crystal, symmetry, theory, largest local d moment surviving at long times in the paramagnet [μ_B], largest instantaneous d-shell magnetic moment [μ_B], effective mass enhancement
V2Zr3C3N2, I4/mmm, PBEsol+DMFT, 0.317, 1.801, 1.266